Compound, Space group, Method, "Excess of the minimum direct energy gap over E_g (DFT, TASK functional) [eV]"
Be₂SiP₂Se, I4̄m2, TASK, 0.14
Ag2TaNbO6, R3, TASK, 0.07
InSn₂SbO₈, C2/c, TASK, 0.00
ZnBe₃Te₄, I4̄2m, TASK, 0.27
GeSbSe, Pnna, TASK, 0.03
InGaS2, R3m, TASK, 0.00
InSiPS, P1, TASK, 0.13
MgSi₇C₇, P3m1, TASK, 1.95
InSiPSe, P6₃mc, TASK, 0.70
LiZn₂GaO₄, I4̄2m, TASK, 0.00